First-principles data

formula; system; theory; remark; result
free pair of neutral cesium and bismuth atoms; classical trajectories on the repulsive branch of the lowest potential curve found, at the stated c.m. energy; scalar-relativistic PBE0; not checked against measurements; "cross section for momentum transfer at an energy of 100 eV 6.69 Å²; cross section for momentum transfer at an energy of 300 eV 4.23 Å²; cross section for momentum transfer at an energy of 1000 eV 2.42 Å²; cross section for momentum transfer at an energy of 3000 eV 1.34 Å²"
free pair of neutral scandium and indium atoms; classical trajectories on the repulsive branch of the lowest potential curve found, at the stated c.m. energy; scalar-relativistic MP2; "not checked against measurements; less sure, as one determinant describes the pair poorly"; "cross section for momentum transfer at an energy of 100 eV 4.51 Å²; cross section for momentum transfer at an energy of 300 eV 2.67 Å²; cross section for momentum transfer at an energy of 1000 eV 1.41 Å²; cross section for momentum transfer at an energy of 3000 eV 0.714 Å²"
an isolated pair of neutral Ar and Ca atoms; lowest electronic state found, classical scattering by the repulsive part of the potential, by centre-of-mass energy; scalar-relativistic PBE0; not checked against measurements; "cross section for momentum transfer at an energy of 100 eV 3.73 Å²; cross section for momentum transfer at an energy of 300 eV 2.05 Å²; cross section for momentum transfer at an energy of 1000 eV 0.931 Å²; cross section for momentum transfer at an energy of 3000 eV 0.404 Å²"
an isolated pair of neutral Ni and Re atoms; lowest electronic state found, classical scattering by the repulsive part of the potential, by centre-of-mass energy; scalar-relativistic PBE0; not checked against measurements; "cross section for momentum transfer at an energy of 100 eV 4.04 Å²; cross section for momentum transfer at an energy of 300 eV 2.67 Å²; cross section for momentum transfer at an energy of 1000 eV 1.57 Å²; cross section for momentum transfer at an energy of 3000 eV 0.887 Å²"
free pair of neutral palladium and barium atoms; classical trajectories on the repulsive branch of the lowest potential curve found, at the stated c.m. energy; scalar-relativistic r2SCAN; not checked against measurements; "cross section for momentum transfer at an energy of 100 eV 5.19 Å²; cross section for momentum transfer at an energy of 300 eV 3.49 Å²; cross section for momentum transfer at an energy of 1000 eV 2.03 Å²; cross section for momentum transfer at an energy of 3000 eV 1.10 Å²"
an isolated pair of neutral Br and W atoms; lowest electronic state found, classical scattering by the repulsive part of the potential, by centre-of-mass energy; scalar-relativistic MP2; not checked against measurements; "cross section for momentum transfer at an energy of 100 eV 4.89 Å²; cross section for momentum transfer at an energy of 300 eV 3.14 Å²; cross section for momentum transfer at an energy of 1000 eV 1.76 Å²"
an isolated pair of neutral H and W atoms; lowest electronic state found, classical scattering by the repulsive part of the potential, by centre-of-mass energy; scalar-relativistic PBE0; not checked against measurements; "cross section for momentum transfer at an energy of 100 eV 1.19 Å²; cross section for momentum transfer at an energy of 300 eV 0.582 Å²; cross section for momentum transfer at an energy of 1000 eV 0.225 Å²; cross section for momentum transfer at an energy of 3000 eV 0.0834 Å²"
free pair of neutral chromium and tellurium atoms; classical trajectories on the repulsive branch of the lowest potential curve found, at the stated c.m. energy; scalar-relativistic ωB97M-V; not checked against measurements; "cross section for momentum transfer at an energy of 100 eV 4.65 Å²; cross section for momentum transfer at an energy of 300 eV 2.86 Å²; cross section for momentum transfer at an energy of 1000 eV 1.48 Å²; cross section for momentum transfer at an energy of 3000 eV 0.773 Å²"
an isolated pair of neutral Br and Ag atoms; lowest electronic state found, classical scattering by the repulsive part of the potential, by centre-of-mass energy; scalar-relativistic CCSD(T); not checked against measurements; "cross section for momentum transfer at an energy of 100 eV 4.57 Å²; cross section for momentum transfer at an energy of 300 eV 2.98 Å²; cross section for momentum transfer at an energy of 1000 eV 1.68 Å²; cross section for momentum transfer at an energy of 3000 eV 0.875 Å²"
free pair of neutral cobalt and arsenic atoms; classical trajectories on the repulsive branch of the lowest potential curve found, at the stated c.m. energy; scalar-relativistic MP2; "not checked against measurements; less sure, as one determinant describes the pair poorly; far from CCSD(T), as second order isn't enough"; cross section for momentum transfer at an energy of 100 eV 3.55 Å²
free pair of neutral rubidium and cadmium atoms; classical trajectories on the repulsive branch of the lowest potential curve found, at the stated c.m. energy; scalar-relativistic ωB97M-V; not checked against measurements; "cross section for momentum transfer at an energy of 100 eV 5.03 Å²; cross section for momentum transfer at an energy of 300 eV 3.14 Å²; cross section for momentum transfer at an energy of 1000 eV 1.77 Å²; cross section for momentum transfer at an energy of 3000 eV 0.924 Å²"
free pair of neutral argon and niobium atoms; classical trajectories on the repulsive branch of the lowest potential curve found, at the stated c.m. energy; scalar-relativistic MP2; not checked against measurements; "cross section for momentum transfer at an energy of 100 eV 4.17 Å²; cross section for momentum transfer at an energy of 300 eV 2.48 Å²; cross section for momentum transfer at an energy of 1000 eV 1.25 Å²; cross section for momentum transfer at an energy of 3000 eV 0.599 Å²"
free pair of neutral fluorine and technetium atoms; classical trajectories on the repulsive branch of the lowest potential curve found, at the stated c.m. energy; scalar-relativistic CCSD(T); not checked against measurements; "cross section for momentum transfer at an energy of 100 eV 2.66 Å²; cross section for momentum transfer at an energy of 300 eV 1.63 Å²; cross section for momentum transfer at an energy of 1000 eV 0.855 Å²"
free pair of neutral cobalt and copper atoms; classical trajectories on the repulsive branch of the lowest potential curve found, at the stated c.m. energy; scalar-relativistic PBE0; not checked against measurements; "cross section for momentum transfer at an energy of 100 eV 3.31 Å²; cross section for momentum transfer at an energy of 300 eV 2.06 Å²; cross section for momentum transfer at an energy of 1000 eV 1.08 Å²; cross section for momentum transfer at an energy of 3000 eV 0.572 Å²"
an isolated pair of neutral Cl and Ba atoms; lowest electronic state found, classical scattering by the repulsive part of the potential, by centre-of-mass energy; scalar-relativistic r2SCAN; not checked against measurements; "cross section for momentum transfer at an energy of 100 eV 4.90 Å²; cross section for momentum transfer at an energy of 300 eV 2.89 Å²; cross section for momentum transfer at an energy of 1000 eV 1.41 Å²; cross section for momentum transfer at an energy of 3000 eV 0.680 Å²"
an isolated pair of neutral Br and Tl atoms; lowest electronic state found, classical scattering by the repulsive part of the potential, by centre-of-mass energy; scalar-relativistic PBE0; not checked against measurements; "cross section for momentum transfer at an energy of 100 eV 5.22 Å²; cross section for momentum transfer at an energy of 300 eV 3.37 Å²; cross section for momentum transfer at an energy of 1000 eV 1.93 Å²; cross section for momentum transfer at an energy of 3000 eV 1.05 Å²"